{"formula": "Y2MgO", "sg": "R-3m, rhombohedral", "xc": "r²SCAN", "energy cost of the most favourable interchange of two atoms of different species [eV]": 1.14}
{"formula": "GeTe3", "sg": "Pmm2, orthorhombic", "xc": "r2SCAN+rVV10", "energy cost of the most favourable interchange of two atoms of different species [eV]": 0.42}
{"formula": "Cu2CdSiSe3S", "sg": "Pmn21, orthorhombic", "case": "elements: metals", "xc": "r2SCAN+rVV10", "energy cost of the most favourable interchange of two atoms of different species [eV]": 0.34}
{"formula": "NbRh7", "sg": "Fm-3m, cubic", "xc": "r²SCAN", "energy cost of the most favourable interchange of two atoms of different species [eV]": -0.02}